DFT results

* Mg3ZnO4 (P3m1), (11-20) surface, 4.9 Å film: GGA-PBE conduction band minimum below the vacuum level 3.09 eV
* monoclinic ordered Ge₀.₅Si₀.₅O₂ (P2₁/c, #14): r²SCAN (remark: doubtful: it includes the strain energy of another functional's geometry) ΔEf -2.36 eV per atom
* wurtzite beryllium monoxide (P6₃mc, #186): revTPSS (remark: doubtful: it includes the strain energy of another functional's geometry) ΔEf -2.77 eV per atom; vs lab value: formation enthalpy = -609.4 kJ/mol (bromellite, 298.15 K)
* tetragonal Ti₂Nb₂C₃N (I4/mmm, #139): PET-MAD-S 1.6 (machine-learned potential) average volume per atom 10.6 A^3/atom
* orthorhombic TiTaSi₄ (Amm2, #38), Ta_Ti⁰, 30-atom cell, from the pure elements: r²SCAN+rVV10 (remark: doubtful: it includes the strain energy of another functional's geometry) formation enthalpy 1.00 eV
* ZnN2O6 (Pa-3), Ga substituting for Zn, 1 in 4: RPBE calculated largest spacing between adjacent energy levels near the Fermi level 3.270 eV, calculated energy separation between the highest filled and lowest empty states 0.000 eV
* orthorhombic La₂OS₂(010) slab (Pnma, #62), 4.1 Å film: PET-MAD-S 1.6 (machine-learned potential) surface energy σ 0.64 J m-2
* trigonal Sc₂Ge₂SeS₄ (P3m1, #156): DFT-LDA directionally averaged hole effective mass (harmonic mean) 0.473 m0
* monoclinic ordered Ge₂.₅Sn₀.₅N₄ (Pm, #6), V_Ge⁰ (site 1 of 5), 28-atom cell, from the pure elements: PET-OMat-S (machine-learned potential) formation enthalpy 8.64 eV
* monoclinic Na₃BSeS₂ (C2/c, #15): GGA-PBEsol ΔEf -0.89 eV per atom
* wurtzite cadmium(II) telluride(10-10) slab, 15.7 Å film: GGA-PBE E_vac − E_VBM 5.17 eV; vs lab value: CdTe (F-43m): ionisation energy = 5.7 eV
* rhombohedral ordered GaP₀.₄As₀.₆(11-20) slab (R3m, #160), 7.9 Å film: GGA-PBE (remark: doubtful: it includes the strain energy of another functional's geometry) surface energy σ 0.60 J m-2
* nickel monosilicide, (001)-cut slab, about 14 Å thick, with Pd for the outermost Ni: DFT-LDA near-Fermi-level density of states (DOS, window half-width ≈ 0.2 eV) 0.335 states/eV per atom
* MoSi2-type Ti2Zn (I4/mmm), neutral Zn vacancy, 27-atom cell: DFT-LDA near-Fermi-level density of states (DOS, window half-width ≈ 0.4 eV) 0.963 states/eV per atom
* tetragonal Cd₂ZnS₂Se(100) slab (I-4m2, #119), 8.1 Å film: GGA-PBEsol surface energy σ 0.39 J m-2
* orthorhombic zinc germanium dinitride(100) slab (Pna2₁, #33), 8.2 Å film: GGA-PBEsol conduction band minimum below the vacuum level 4.40 eV
* rhombohedral YSc₃O₆ (R3, #146): GGA-PBEsol static relative permittivity 19.0
* monoclinic In₂AlGaP₄(010) slab (Cm, #8), 4.0 Å film: PBE0@PBE conduction band minimum below the vacuum level 3.05 eV
* 4H-SiC (P63mc), (10-10) surface, 10.7 Å film, hydrogen-capped: DFT-LDA conduction band minimum below the vacuum level 2.34 eV
* orthorhombic TiSnSe₄(110) slab (Imma, #74), 10.4 Å film: GGA-PBE E_vac − E_VBM 5.68 eV
* AgBiPI (R3m), (11-20) surface, 8.1 Å film: GGA-PBEsol nearest-neighbor distance averaged over all atoms 2.540 Å, separation of the film's two opposite outermost atomic planes 7.256 Å, closest atom–atom distance 2.389 Å
* tetragonal In₂GaAs₃(100) slab (I-4m2, #119), 8.4 Å film: PBE+D3(BJ) conduction band minimum below the vacuum level 3.96 eV
* rhombohedral BiAlO₃(11-20) slab, 8.1 Å film: GGA-PBEsol calculated smallest valence-to-conduction band gap at the same k-point 2.846 eV
* Hf4CN2 (I-4m2): GGA-PBEsol ΔEf -1.42 eV per atom
* trigonal GeSi₁₁ (P3m1, #156), B_Si (site 9 of 11), 1 in 44: GGA-PBE (remark: doubtful) substitutional energy 0.74 eV
* FeCo2Ni (P4/mmm), Zn substituting for Fe, 12.5% Zn: GGA-PBEsol near-Fermi-level density of states (DOS, window half-width ≈ 0.4 eV) 0.986 states/eV per atom, degree of spin polarisation around EF -53.10 %, net magnetic moment of the simulation cell (spin only) 48.47 μ_B, maximum spin magnetic moment on a single atom 2.625 μ_B
* monoclinic GaScO₃(100) slab (C2/m, #12), 12.7 Å film: GGA-PBE calculated VBM–CBM gap 3.45 eV
* orthorhombic W₂Mo(010) slab (Fmmm, #69), 11.1 Å film: GGA-PBE vacuum work function 4.71 eV
* hexagonal VPBr (P6₃mc, #186), isolated sheet, 1 layer: PBE+D3(BJ) ΔEf -0.30 eV per atom
* orthorhombic Ge₅Si(100) slab (Imm2, #44), 6.1 Å film, hydrogen-capped: GGA-PBE E_vac − E_VBM 4.68 eV
* HfNbAlC (P-3m1): GGA-PBE lowest zone-center optical phonon frequency (negative if imaginary) 66.65 cm^-1
* monoclinic RuNiGe₂(100) slab (P2₁, #4), 4.8 Å film: GGA-PBE surface energy σ 1.32 J m-2